DFT results

| Formula | Symmetry | System | Theory | Remark | Result |
|---|---|---|---|---|---|
| ZrMoSe₃Te | P3m1 | applied [11̄00]–[0001] shear of +1.5% | MS2 | - | density of states within about 0.2 eV of the Fermi level 0.318 states/eV per atom |
| Pb₅SSe₃Te | I4mm | [001] axis strained uniaxially by -2.25% | HSE | - | lattice constant a 4.401 Å; lattice constant c 30.72 Å; density 7.997 g/cm³; mean distance to the nearest neighbour 2.982 Å; shortest distance from Te to its first shell of neighbours 3.120 Å; longest distance from Te to its first shell of neighbours 3.225 Å |
| ordered Zr₀.₅Ti₀.₅Si | Pmc2₁ | - | GGA-PBEsol | - | elastic Debye temperature 577.2 K |
| HfZrS₂Te₂ | Cm | ε_biax = +2% in the (100) plane | HISS | - | computed band gap 0.9 eV |
| ZrPtNi₄ | F4̄3m | at a pressure of 5 GPa | HSE | - | computed band gap 0.0 eV |
| CdHg₃ZnS₅ | R3m | at a pressure of 0.5 GPa | HSE | - | computed band gap 0.9 eV |
| BeZnHg₄TeSe₅ | Cm | - | DFT-LDA | doubtful: it includes the strain energy of another functional's geometry | formation energy -0.3 eV per atom |
| Ca₂MgTe₂S | Immm | - | SevenNet-0 (machine-learned potential) | - | formation energy -1.5 eV per atom |
| InAl5AsSb5 | P3m1 | +3% biaxial strain in the (11-20) plane | PET-MAD-S 1.6 (machine-learned potential) | - | volume 31 Å³ per atom |
| NbIr3 | Pm-3m | +2% uniaxial strain along [111] | PET-OMAD-S (machine-learned potential) | - | energy relative to the unstrained cell 9.867 meV/atom; uniaxial stress, positive in tension 10.70 GPa |
| ZrAl2Ge | I4/mmm | - | r²SCAN | - | density of states within about 0.2 eV of the Fermi level 0.380 states/eV per atom; mean Fermi velocity 5.394 10⁵ m/s; Drude plasma energy (mean over directions) 4.592 eV; Drude plasma energy (in the basal plane) 4.215 eV; Drude plasma energy (along c) 5.266 eV; resistivity times mean free path, ρλ (mean over directions) 14.23 10⁻¹⁶ Ω m² |
| TaV₂Si₆ | C222 | - | TPSS | doubtful: it includes the strain energy of another functional's geometry | formation energy -0.5 eV per atom |